With LDA, we obtain for wurtzite Al0.67Sc0.33N alloyed with Ga at 16.7% of the cation sites ((0001) layer under equibiaxial strain of +3%, one Al24Sc16Ga8N48 special quasi-random cell, domain-wall-free polarity inversion through the h-BN-like layered structure) (remark: the same calculation in r2SCAN+rVV10 missed its lab check; real films switch at far lower fields) an intrinsic Ec from the steepest slope of the path (forward) of 9.5 MV/cm and a homogeneous-switching coercive field from the path's steepest slope, backward of 9.2 MV/cm. Calculations on polar orthorhombic (Pca21) ZrO2 with Te on 12.5% of the cation sites (stress-free, one quasi-random Zr28Te4O64 cell, uniform polarization reversal with oxygen crossing the cation planes, through Pbcm) with r²SCAN (remark: the same calculation in r2SCAN+rVV10 missed its lab check; real films switch at far lower fields) yield an intrinsic Ec from the steepest slope of the path (forward) of 16.4 MV/cm and a homogeneous-switching coercive field from the path's steepest slope, backward of 17.7 MV/cm. Calculations on polar orthorhombic (Pca21) ZrO2 with Y on 6.25% of the cation sites and Ta on 6.25% of the cation sites (stress-free, one quasi-random Zr28Y2Ta2O64 cell, uniform polarization reversal with the polar and spacer layers swapping roles) with r²SCAN (remark: the same calculation in r2SCAN+rVV10 missed its lab check; another path to the same state is lower; real films switch at far lower fields) yield an intrinsic Ec from the steepest slope of the path (forward) of 10.2 MV/cm and a homogeneous-switching coercive field from the path's steepest slope, backward of 11.2 MV/cm. Calculations on wurtzite AlN alloyed with Gd at 8.33% of the cation sites ((0001) layer under equibiaxial strain of +2%, one Al44Gd4N48 special quasi-random cell, domain-wall-free polarity inversion through the h-BN-like layered structure) with GGA-PBEsol (remark: the same calculation in r2SCAN+rVV10 missed its lab check; real films switch at far lower fields) yield an intrinsic Ec from the steepest slope of the path (forward) of 24.6 MV/cm and a homogeneous-switching coercive field from the path's steepest slope, backward of 24.5 MV/cm. With r2SCAN+rVV10, we obtain for orthorhombic ZrO2 (Pca21, No. 29) with 6.25% of its cations replaced by Y, one (001) cation plane being filled before the adjacent one is started, and 1.56% of its O sites left vacant to balance the charge (uniform P → −P switching, O through the cation planes via Pbcm, unstressed Zr30Y2O63 cell) (remark: this method missed its lab check; real films switch at far lower fields) an intrinsic Ec from the steepest slope of the path (forward) of 14.5 MV/cm and a homogeneous-switching coercive field from the path's steepest slope, backward of 14.6 MV/cm. With LDA, we obtain for wurtzite AlN alloyed with Y at 4.17% of the cation sites (zero stress, single Al46Y2N48 SQS, homogeneous polarization switching via the nonpolar h-BN-like phase) (remark: the same calculation in r2SCAN+rVV10 missed its lab check; real films switch at far lower fields) an intrinsic Ec from the steepest slope of the path (forward) of 26.6 MV/cm and a homogeneous-switching coercive field from the path's steepest slope, backward of 26.6 MV/cm. With LDA, we obtain for Pca21-phase Hf0.5Zr0.5O2 doped with 3.12% Al and 3.12% Ga (cation-site basis) and containing 1.56% compensating O vacancies (O-site basis) (no applied stress, Hf15Zr15AlGaO63 quasirandom supercell (one configuration), homogeneous reversal via polar-spacer layer interchange) (remark: the same calculation in r2SCAN+rVV10 missed its lab check; real films switch at far lower fields) an intrinsic Ec from the steepest slope of the path (forward) of 7.7 MV/cm and a homogeneous-switching coercive field from the path's steepest slope, backward of 6.7 MV/cm. Calculations on Sc-substituted polar orthorhombic ZrO2 with Sc on 6.25% of cation sites and 1.56% of the O sites vacant to compensate it (ε = +1% (biaxial), (111) film, Zr30Sc2O63 SQS supercell, uniform P reversal, spacer and polar layers trading places) with GGA-PBEsol (remark: the same calculation in r2SCAN+rVV10 missed its lab check; real films switch at far lower fields) yield an intrinsic Ec from the steepest slope of the path (forward) of 7.5 MV/cm and a homogeneous-switching coercive field from the path's steepest slope, backward of 6.3 MV/cm. Calculations on wurtzite AlN alloyed with B at 8.33% of the cation sites ((0001) layer under equibiaxial strain of -2%, one Al44B4N48 special quasi-random cell, domain-wall-free polarity inversion through the h-BN-like layered structure) with LDA (remark: the same calculation in r2SCAN+rVV10 missed its lab check; real films switch at far lower fields) yield an intrinsic Ec from the steepest slope of the path (forward) of 45.0 MV/cm and a homogeneous-switching coercive field from the path's steepest slope, backward of 45.3 MV/cm. With r²SCAN, we obtain for wurtzite GaN alloyed with B at 16.7% of the cation sites ((0001) layer under equibiaxial strain of -1%, one Ga40B8N48 special quasi-random cell, domain-wall-free polarity inversion through the h-BN-like layered structure) (remark: the same calculation in r2SCAN+rVV10 missed its lab check; real films switch at far lower fields) an intrinsic Ec from the steepest slope of the path (forward) of 40.4 MV/cm and a homogeneous-switching coercive field from the path's steepest slope, backward of 38.3 MV/cm. With LDA, we obtain for polar orthorhombic (Pca21) ZrO2 with Ce on 6.25% of the cation sites ((001) film at -1% biaxial strain, one quasi-random Zr30Ce2O64 cell, uniform polarization reversal through the tetragonal structure) (remark: the same calculation in r2SCAN+rVV10 missed its lab check; real films switch at far lower fields) an intrinsic Ec from the steepest slope of the path (forward) of 8.3 MV/cm and a homogeneous-switching coercive field from the path's steepest slope, backward of 7.7 MV/cm. With LDA, we obtain for polar orthorhombic (Pca21) ZrO2 with Ce on 12.5% of the cation sites, with the dopants filling adjacent cation planes in turn, normal to the polar phase's a axis (stress-free, Zr28Ce4O64 cell, uniform polarization reversal with the polar and spacer layers swapping roles) (remark: the same calculation in r2SCAN+rVV10 missed its lab check; real films switch at far lower fields) an intrinsic Ec from the steepest slope of the path (forward) of 7.8 MV/cm and a homogeneous-switching coercive field from the path's steepest slope, backward of 7.9 MV/cm. With r²SCAN, we obtain for Mg-substituted polar orthorhombic ZrO2 with Mg on 3.12% of cation sites and 1.56% of the O sites vacant to compensate it ((001) film, -2% biaxial strain, Zr31MgO63 SQS cell, homogeneous polarization switching via the tetragonal phase) (remark: the same calculation in r2SCAN+rVV10 missed its lab check; real films switch at far lower fields) an intrinsic Ec from the steepest slope of the path (forward) of 8.9 MV/cm and a homogeneous-switching coercive field from the path's steepest slope, backward of 7.3 MV/cm. Calculations on wurtzite GaN with Mg on 25% of the cation sites and Ta on 12.5% of the cation sites (stress-free, one quasi-random Ga30Mg12Ta6N48 cell, uniform polarization reversal through the layered hexagonal structure) with r²SCAN (remark: the same calculation in r2SCAN+rVV10 missed its lab check; real films switch at far lower fields) yield an intrinsic Ec from the steepest slope of the path (forward) of 23.9 MV/cm and a homogeneous-switching coercive field from the path's steepest slope, backward of 23.1 MV/cm. Calculations on cation-codoped polar orthorhombic Hf0.5Zr0.5O2 containing Lu (3.12% of cation sites) and Ta (3.12% of cation sites) (no applied stress, one quasirandom Hf15Zr15LuTaO64 supercell, single-domain homogeneous reversal, Pbcm-mediated, O crossing from one side of the cation planes to the other) with GGA-PBEsol (remark: the same calculation in r2SCAN+rVV10 missed its lab check; real films switch at far lower fields) yield an intrinsic Ec from the steepest slope of the path (forward) of 16.8 MV/cm and a homogeneous-switching coercive field from the path's steepest slope, backward of 17.1 MV/cm. With r2SCAN+rVV10, we obtain for Gd-substituted polar orthorhombic Hf0.5Zr0.5O2 with Gd on 6.25% of cation sites and 1.56% of the O sites vacant to compensate it (-3% biaxially strained (111) film, disorder represented by a single Hf15Zr15Gd2O63 SQS, concerted polarization flip via Pbcm as the oxygens pass between cations from one side of their plane to the other) (remark: this method missed its lab check; real films switch at far lower fields) an intrinsic Ec from the steepest slope of the path (forward) of 13.4 MV/cm and a homogeneous-switching coercive field from the path's steepest slope, backward of 13.1 MV/cm. With LDA, we obtain for Ca-substituted polar orthorhombic Hf0.5Zr0.5O2 with Ca on 3.12% of cation sites and 1.56% of the O sites vacant to compensate it (ε = -1% (biaxial), (111) film, Zr16Hf15CaO63 SQS supercell, uniform P reversal, spacer and polar layers trading places) (remark: the same calculation in r2SCAN+rVV10 missed its lab check; real films switch at far lower fields) an intrinsic Ec from the steepest slope of the path (forward) of 9.3 MV/cm and a homogeneous-switching coercive field from the path's steepest slope, backward of 8.4 MV/cm. With r2SCAN+rVV10, we obtain for polar orthorhombic (Pca21) ZrO2 with Lu on 3.12% of the cation sites and Nb on 3.12% of the cation sites (stress-free, one quasi-random Zr30LuNbO64 cell, uniform polarization reversal with the polar and spacer layers swapping roles) (remark: this method missed its lab check; another path to the same state is lower; real films switch at far lower fields) an intrinsic Ec from the steepest slope of the path (forward) of 15.6 MV/cm and a homogeneous-switching coercive field from the path's steepest slope, backward of 15.8 MV/cm. Calculations on polar orthorhombic (Pca21) ZrO2 with Mo on 6.25% of the cation sites and compensating vacancies on 3.12% of the cation sites (stress-free, one quasi-random Zr29Mo2O64 cell, uniform polarization reversal with oxygen crossing the cation planes, through Pbcm) with GGA-PBEsol (remark: the same calculation in r2SCAN+rVV10 missed its lab check; real films switch at far lower fields) yield an intrinsic Ec from the steepest slope of the path (forward) of 15.6 MV/cm and a homogeneous-switching coercive field from the path's steepest slope, backward of 19.9 MV/cm. With r²SCAN, we obtain for polar Pca2₁ Hf0.5Zr0.5O2 with cation-site Gd and anion-site F fractions of 3.12% and 1.56% respectively (no applied stress, one quasirandom Zr16Hf15GdO63F supercell, single-domain homogeneous reversal, Pbcm-mediated, O crossing from one side of the cation planes to the other) (remark: the same calculation in r2SCAN+rVV10 missed its lab check; real films switch at far lower fields) an intrinsic Ec from the steepest slope of the path (forward) of 16.0 MV/cm and a homogeneous-switching coercive field from the path's steepest slope, backward of 15.9 MV/cm. Calculations on wurtzite-type GaN substituted with calcium on 12.5% of the cation sites and compensating nitrogen vacancies on 4.17% of the nitrogen sites (zero stress, single Ga42Ca6N46 SQS, homogeneous polarization switching via the nonpolar h-BN-like phase) with r²SCAN (remark: the same calculation in r2SCAN+rVV10 missed its lab check; real films switch at far lower fields) yield an intrinsic Ec from the steepest slope of the path (forward) of 32.9 MV/cm and a homogeneous-switching coercive field from the path's steepest slope, backward of 34.2 MV/cm. With r2SCAN+rVV10, we obtain for wurtzite AlN alloyed with B at 4.17% of the cation sites ((0001) layer under equibiaxial strain of -2%, one Al46B2N48 special quasi-random cell, domain-wall-free polarity inversion through the h-BN-like layered structure) (remark: this method missed its lab check; real films switch at far lower fields) an intrinsic Ec from the steepest slope of the path (forward) of 47.0 MV/cm and a homogeneous-switching coercive field from the path's steepest slope, backward of 47.0 MV/cm. With r²SCAN, we obtain for wurtzite AlN alloyed with In at 41.7% of the cation sites (zero stress, single Al28In20N48 SQS, homogeneous polarization switching via the nonpolar h-BN-like phase) (remark: the same calculation in r2SCAN+rVV10 missed its lab check; real films switch at far lower fields) an intrinsic Ec from the steepest slope of the path (forward) of 36.2 MV/cm and a homogeneous-switching coercive field from the path's steepest slope, backward of 36.4 MV/cm. With r2SCAN+rVV10, we obtain for polar orthorhombic (Pca21) HfO2 with Sm on 6.25% of the cation sites and compensating vacancies on 1.56% of the O sites (stress-free, one quasi-random Hf30Sm2O63 cell, uniform polarization reversal through the tetragonal structure) (remark: this method missed its lab check; the tetragonal structure is distorted; real films switch at far lower fields) an intrinsic Ec from the steepest slope of the path (forward) of 15.8 MV/cm and a homogeneous-switching coercive field from the path's steepest slope, backward of 11.2 MV/cm. Calculations on polar orthorhombic ZrO2 with Ti substituting for 6.25% of the cations (ε = -1% (biaxial), (001) film, Zr30Ti2O64 SQS supercell, uniform P reversal, spacer and polar layers trading places) with LDA (remark: the same calculation in r2SCAN+rVV10 missed its lab check; real films switch at far lower fields) yield an intrinsic Ec from the steepest slope of the path (forward) of 10.7 MV/cm and a homogeneous-switching coercive field from the path's steepest slope, backward of 10.7 MV/cm. Calculations on polar orthorhombic (Pca21) Hf0.5Zr0.5O2 with Al on 6.25% of the cation sites and compensating vacancies on 1.56% of the O sites ((111) film at +1% biaxial strain, one quasi-random Hf15Zr15Al2O63 cell, uniform polarization reversal through the tetragonal structure) with LDA (remark: the same calculation in r2SCAN+rVV10 missed its lab check; the tetragonal structure is distorted; real films switch at far lower fields) yield an intrinsic Ec from the steepest slope of the path (forward) of 9.2 MV/cm and a homogeneous-switching coercive field from the path's steepest slope, backward of 5.9 MV/cm. Calculations on Gd-substituted polar orthorhombic ZrO2 with Gd on 6.25% of cation sites and 1.56% of the O sites vacant to compensate it (ε = -2% (biaxial), (001) film, Zr30Gd2O63 SQS supercell, uniform P reversal, spacer and polar layers trading places) with r2SCAN+rVV10 (remark: this method missed its lab check; real films switch at far lower fields) yield an intrinsic Ec from the steepest slope of the path (forward) of 7.7 MV/cm and a homogeneous-switching coercive field from the path's steepest slope, backward of 5.2 MV/cm. With LDA, we obtain for La-substituted polar orthorhombic Hf0.5Zr0.5O2 with La on 6.25% of cation sites and 1.56% of the O sites vacant to compensate it (+3% biaxially strained (001) film, disorder represented by a single Hf15Zr15La2O63 SQS, concerted polarization flip via Pbcm as the oxygens pass between cations from one side of their plane to the other) (remark: the same calculation in r2SCAN+rVV10 missed its lab check; real films switch at far lower fields) an intrinsic Ec from the steepest slope of the path (forward) of 15.2 MV/cm and a homogeneous-switching coercive field from the path's steepest slope, backward of 14.6 MV/cm. With GGA-PBEsol, we obtain for Zn-Nb co-doped wurtzite GaN with 25% Zn and 12.5% Nb on the cation sites (zero stress, single Ga30Zn12Nb6N48 SQS, homogeneous polarization switching via the nonpolar h-BN-like phase) (remark: the same calculation in r2SCAN+rVV10 missed its lab check; real films switch at far lower fields) an intrinsic Ec from the steepest slope of the path (forward) of 23.2 MV/cm and a homogeneous-switching coercive field from the path's steepest slope, backward of 23.3 MV/cm. Calculations on wurtzite GaN with Mg on 12.5% of the cation sites and Si on 12.5% of the cation sites (stress-free, one quasi-random Ga36Mg6Si6N48 cell, uniform polarization reversal through the layered hexagonal structure) with LDA (remark: the same calculation in r2SCAN+rVV10 missed its lab check; real films switch at far lower fields) yield an intrinsic Ec from the steepest slope of the path (forward) of 41.8 MV/cm and a homogeneous-switching coercive field from the path's steepest slope, backward of 41.7 MV/cm. With GGA-PBEsol, we obtain for polar orthorhombic Hf0.5Zr0.5O2 with Ge substituting for 6.25% of the cations (no applied stress, one quasirandom Hf15Zr15Ge2O64 supercell, single-domain homogeneous reversal, Pbcm-mediated, O crossing from one side of the cation planes to the other) (remark: the same calculation in r2SCAN+rVV10 missed its lab check; real films switch at far lower fields) an intrinsic Ec from the steepest slope of the path (forward) of 17.5 MV/cm and a homogeneous-switching coercive field from the path's steepest slope, backward of 17.6 MV/cm. With r2SCAN+rVV10, we obtain for La-substituted polar orthorhombic HfO2 with La on 6.25% of cation sites and 1.56% of the O sites vacant to compensate it (fully relaxed, one Hf30La2O63 SQS, uniform switching through the tetragonal P4_2/nmc structure) (remark: this method missed its lab check; the tetragonal structure is distorted; real films switch at far lower fields) an intrinsic Ec from the steepest slope of the path (forward) of 20.1 MV/cm and a homogeneous-switching coercive field from the path's steepest slope, backward of 10.7 MV/cm.